DFT results

V$_\text{Nb}^{0}$ in tetragonal NbWMoSi$_{6}$ (I4mm) (36-atom supercell, referenced to the pure elements) was studied in DFT (PBE), where its formation energy equals 4.40 eV.

Within SevenNet-0 (machine-learned potential), Si$_\text{C}^{0}$ (next to 3 Si and 1 Ti) in hexagonal TiSiC$_{2}$ (P6$_{3}$mc) (32-atom supercell, referenced to the pure elements) is found to have a formation energy of 1.66 eV.

Si$_\text{Ge}^{0}$ in orthorhombic ordered Si$_{0.5}$Ge$_{0.5}$ (Pmna) (Ge-rich chemical potentials, 32 atoms per supercell, biaxial ε$_{∥}$ = -3% in (001)) was studied in PET-MAD-S 1.6 (machine-learned potential), where its formation energy equals -0.08 eV.

Within DFT (PBEsol), a neutral H interstitial in Nb2Cr2CN (P21/m) (24-atom cell, from the pure elements) is found to have a formation energy of -0.03 eV.

O$_\text{i}^{0}$ in orthorhombic ordered Sn$_{0.25}$Si$_{0.75}$O$_{2}$ (Cmmm) (24-atom supercell, referenced to the pure elements) was studied in DFT-LDA (remark: doubtful: it includes the strain energy of another functional's geometry), where its formation energy equals 2.03 eV.

Within DFT (r2SCAN), V$_\text{As}^{0}$ (next to 4 In) in tetragonal In$_{2}$AlAs$_{3}$ (I$\bar{4}$m2) (30-atom supercell, referenced to the pure elements) (remark: doubtful) is found to have a formation energy of 2.67 eV.

Within DFT (r2SCAN), V$_\text{Ni}^{0}$ (next to 2 Co, 8 Fe and 2 Ni) in orthorhombic Fe$_{4}$CoNi$_{3}$ (Cmmm) (32-atom supercell, referenced to the pure elements) (remark: doubtful: it includes the strain energy of another functional's geometry) is found to have a formation energy of 1.97 eV.

A neutral Ga vacancy in CuAu-ordered GaAlN2 (P-4m2) (32-atom cell, from the pure elements) was studied in DFT (PBEsol), where its formation energy equals 7.62 eV.

Within DFT (PBE), V$_\text{Se}^{0}$ in rhombohedral MgPbSeTe (R3m) (28-atom supercell, referenced to the pure elements) (remark: doubtful) is found to have a formation energy of 2.51 eV.

Within MACE-MPA-0 (machine-learned potential), V$_\text{Si}^{0}$ in rutile-type silicon dioxide (24-atom simulation cell, Si-rich chemical potentials) is found to have a formation energy of 13.46 eV.

Within DFT (PBE), a neutral O vacancy (next to 1 Ge and 2 Si) in SnGeSi2O8 (Cmmm) (24-atom cell, from the pure elements) is found to have a formation energy of 3.97 eV.

Within PET-OMat-S (machine-learned potential), Cu$_\text{Al}^{0}$ in trigonal Al$_{2}$Cu (P$\bar{3}$m1) (27-atom simulation cell, Al-rich chemical potentials) is found to have a formation energy of 0.33 eV.

V$_\text{Rh}^{0}$ in tetragonal RuRhAl (I4mm) (27-atom supercell, referenced to the pure elements) was studied in PET-MAD-S 1.6 (machine-learned potential), where its formation energy equals 1.88 eV.

A neutral Mo vacancy (site 1 of 3) in WMo3S6Se2 (Cm) (24-atom cell, from the pure elements) was studied in SevenNet-0 (machine-learned potential) (remark: doubtful: it includes the strain energy of another functional's geometry), where its formation energy equals 4.80 eV.

A neutral missing sulfur atom (next to 1 Hf and 2 Ta) in HfTaS2Se2 (Pm, monoclinic) (relative to the pure elements, supercell of 24 atoms) was studied in DFT (PBE) (remark: doubtful: it includes the strain energy of another functional's geometry), where its formation energy equals 2.92 eV.

Within SCAN, V$_\text{Si}^{0}$ (next to 1 Mo, 5 Si and 4 W) in orthorhombic W$_{3}$MoGeSi$_{7}$ (Amm2) (24-atom supercell, referenced to the pure elements) (remark: doubtful: it includes the strain energy of another functional's geometry) is found to have a formation energy of 3.06 eV.

Within DFT (PBEsol), a neutral Li interstitial in NaLiNb2O6 (R3) (40-atom cell, from the pure elements) (remark: doubtful: it includes the strain energy of another functional's geometry) is found to have a formation energy of -0.95 eV.

V$_\text{Cd}^{0}$ (site 4 of 6) in triclinic Cd$_{6}$ZnS$_{7}$ (P1) (28-atom supercell, referenced to the pure elements) was studied in DFT (PBE) (remark: doubtful: it includes the strain energy of another functional's geometry), where its formation energy equals 3.67 eV.

Within PET-OMAD-S (machine-learned potential), V$_\text{Si}^{0}$ (site 1 of 3) in monoclinic TaSi$_{3}$C$_{4}$ (Cm) (24-atom supercell, referenced to the pure elements) is found to have a formation energy of 2.36 eV.

Within PET-MAD-S 1.6 (machine-learned potential), S$_\text{W}^{0}$ in trigonal WMoSTe$_{3}$ (P3m1) (24-atom supercell, referenced to the pure elements) (remark: doubtful: it includes the strain energy of another functional's geometry) is found to have a formation energy of 3.44 eV.

H$_\text{i}^{0}$ in hexagonal ordered W$_{0.5}$Mo$_{0.5}$Te$_{2}$ (P$\bar{6}$m2) (24-atom supercell, referenced to the pure elements) was studied in PET-OMat-S (machine-learned potential) (remark: doubtful: it includes the strain energy of another functional's geometry), where its formation energy equals 0.27 eV.

S$_\text{i}^{0}$ in trigonal Cd$_{4}$Mg$_{2}$S$_{5}$Te (P3m1) (48-atom supercell, referenced to the pure elements) was studied in DFT (r2SCAN) (remark: doubtful: it includes the strain energy of another functional's geometry), where its formation energy equals 1.30 eV.

V$_\text{Al}^{0}$ (10-fold site) in rhombohedral RuCoAl$_{4}$ (R$\bar{3}$m) (24-atom supercell, referenced to the pure elements) was studied in DFT (PBEsol), where its formation energy equals 2.64 eV.

Within PET-OMat-S+D3(BJ) (machine-learned potential), V$_\text{Sb}^{0}$ (next to 4 Se and 2 Te) in triclinic BiSb$_{3}$Se$_{3}$Te$_{3}$ (P1) (30-atom supercell, referenced to the pure elements) is found to have a formation energy of 1.49 eV.

Within DFT (PBE), V$_\text{W}^{0}$ in trigonal ordered W$_{0.5}$Mo$_{0.5}$N (P3m1) (+1% biaxial (0001) strain, 36-atom supercell, elemental reference states) is found to have a formation energy of -1.74 eV.

Within r²SCAN+D3(BJ), a neutral C interstitial in Ta2BP (R-3m) (28-atom cell, from the pure elements) (remark: doubtful: it includes the strain energy of another functional's geometry) is found to have a formation energy of 2.81 eV.

Within PET-OMAD-S (machine-learned potential), V$_\text{As}^{0}$ (site 2 of 4) in monoclinic ordered GaAs$_{0.8}$Sb$_{0.2}$ (Cm) (30-atom supercell, referenced to the pure elements) is found to have a formation energy of 2.92 eV.

Within DFT (PBEsol), Ga$_\text{Al}^{0}$ in rhombohedral ordered Ga$_{0.8}$Al$_{0.2}$As (R3m) (40-atom supercell, referenced to the pure elements) (remark: doubtful) is found to have a formation energy of 0.25 eV.

A neutral O vacancy (site 1 of 4) in CdZnW2O8 (P2) (24-atom cell, from the pure elements) was studied in DFT-LDA (remark: doubtful: it includes the strain energy of another functional's geometry), where its formation energy equals 4.87 eV.

V$_\text{Cd}^{0}$ (site 1 of 6) in monoclinic Cd$_{3}$SSe$_{2}$ (Cm) (36-atom supercell, referenced to the pure elements) was studied in vdW-DF (remark: doubtful: it includes the strain energy of another functional's geometry), where its formation energy equals 2.79 eV.

A neutral P vacancy (site 6 of 6) in TaNbP2 (Cm) (36-atom cell, from the pure elements) was studied in PET-OMAD-S (machine-learned potential), where its formation energy equals 4.29 eV.

Within PBEsol+D3, V$_\text{As}^{0}$ (next to 4 Al) in trigonal GaAl$_{2}$As$_{3}$ (P3m1) (24-atom supercell, referenced to the pure elements) (remark: doubtful: it includes the strain energy of another functional's geometry) is found to have a formation energy of 3.87 eV.